Calculated properties

Crystal  Symmetry  Functional  Result
C6H5Ag2ClO5S  P21/c  r2SCAN+rVV10  NN Ag–O separation 2.17 Å; NN Ag–C separation 2.40 Å
Ca2BiCrO6  P21/m  r2SCAN+U  NN Cr–O separation 2.02 Å; NN Bi–O separation 2.08 Å; NN Ca–O separation 2.29 Å
ScCr2B6  P6/mmm  r2SCAN  nearest-neighbour spacing d(B–B) 1.68 Å; NN Cr–B separation 2.36 Å; NN Sc–B separation 2.39 Å
Sc2TaRu3  P4/mmm  r2SCAN  NN Ta–Ru separation 2.70 Å; NN Sc–Ru separation 2.74 Å
NiRuAs  P21/m  r2SCAN  NN Ni–As separation 2.26 Å; NN Ru–As separation 2.39 Å
TiNi5Zn2  I4/mmm  r2SCAN  NN Ni–Zn separation 2.49 Å; nearest-neighbour spacing d(Ni–Ni) 2.52 Å; NN Ti–Ni separation 2.52 Å
Pd3AgZn  C2/m  r2SCAN  NN Pd–Zn separation 2.58 Å; nearest-neighbour spacing d(Ag–Ag) 2.76 Å
ZnSc4Se2S  P2/m  r2SCAN  NN Zn–Sc separation 2.63 Å; NN Sc–S separation 2.64 Å; NN Sc–Se separation 2.73 Å
TaNb2C2  R-3m  r2SCAN  NN Nb–C separation 2.18 Å; NN Ta–C separation 2.24 Å
BaAlF6  R-3m  r2SCAN  NN Al–F separation 1.80 Å; NN Ba–F separation 2.75 Å
Ti2Rh5Ir  Amm2  r2SCAN  NN Rh–Ir separation 2.68 Å; nearest-neighbour spacing d(Rh–Rh) 2.68 Å; NN Ti–Rh separation 2.68 Å; NN Ti–Ir separation 2.69 Å
Na3Sm2TbTe6  C2/m  r2SCAN+rVV10  NN Tb–Te separation 3.10 Å; NN Sm–Te separation 3.13 Å; NN Na–Te separation 3.21 Å
Ti2Ni2Au  P4/mbm  r2SCAN  nearest-neighbour spacing d(Ni–Ni) 2.43 Å; NN Ti–Ni separation 2.47 Å; NN Ni–Au separation 2.67 Å
Na3MnRh3O8  R-3m  r2SCAN+U  NN Mn–O separation 1.93 Å; NN Rh–O separation 2.05 Å; NN Na–O separation 2.36 Å
Re3S4Cl  P21/c  r2SCAN  NN Re–S separation 2.38 Å; NN Re–Cl separation 2.47 Å
BaYPd2As2  P-3m1  r2SCAN  NN Pd–As separation 2.50 Å; NN Y–Pd separation 3.10 Å; NN Ba–As separation 3.45 Å
RuZn3  Pm-3m  r2SCAN  NN Ru–Zn separation 2.66 Å
NiPt  P2/m  r2SCAN  nearest-neighbour spacing d(Ni–Ni) 2.51 Å; NN Ni–Pt separation 2.55 Å
Hf4BiAsP2  P-6m2  r2SCAN  NN Hf–P separation 2.55 Å; NN Hf–As separation 2.77 Å; NN Hf–Bi separation 2.99 Å
Y4Se3  R-3m  r2SCAN+rVV10  NN Y–Se separation 2.81 Å
AgPbBiBr6  P-31c  r2SCAN+rVV10  NN Ag–Br separation 2.84 Å; NN Bi–Br separation 2.87 Å; NN Pb–Br separation 3.02 Å
Na5CoO2Te  P4/mmm  r2SCAN  NN Co–O separation 1.74 Å; NN Na–O separation 2.34 Å; NN Na–Te separation 3.22 Å
FrNiGaF6  Imma  r2SCAN+U  NN Ga–F separation 1.87 Å; NN Ni–F separation 1.97 Å; NN Fr–F separation 3.07 Å
Pd2RhTe6  P-31m  r2SCAN+rVV10  NN Rh–Te separation 2.65 Å; NN Pd–Te separation 2.71 Å
potassium hexahydro-closo-hexaborate  Fm-3m  r2SCAN  NN B–H separation 1.20 Å; NN K–H separation 3.11 Å
Cs3Ta2S11  P21/c  r2SCAN+rVV10  nearest-neighbour spacing d(S–S) 2.08 Å; NN Ta–S separation 2.22 Å; NN Cs–S separation 3.40 Å
K2MnCrN4  C2  r2SCAN  NN Mn–N separation 1.72 Å; NN Cr–N separation 1.73 Å; NN K–N separation 2.81 Å
Y2Fe3  Cmce  r2SCAN  nearest-neighbour spacing d(Fe–Fe) 2.45 Å; NN Y–Fe separation 2.95 Å
La3Rh7Ir2  R-3m  r2SCAN  NN Rh–Ir separation 2.61 Å; nearest-neighbour spacing d(Rh–Rh) 2.64 Å; NN La–Ir separation 3.08 Å; NN La–Rh separation 3.08 Å
Cs6Mn3Cl14  P3  r2SCAN+U+rVV10  NN Mn–Cl separation 2.30 Å; NN Cs–Cl separation 3.34 Å
YbPd  Pnma  r2SCAN  nearest-neighbour spacing d(Pd–Pd) 2.81 Å; NN Yb–Pd separation 2.95 Å
Ti11Pt4Zn9  Cmmm  r2SCAN  NN Ti–Pt separation 2.60 Å; nearest-neighbour spacing d(Zn–Zn) 2.68 Å; NN Ti–Zn separation 2.71 Å; NN Pt–Zn separation 2.76 Å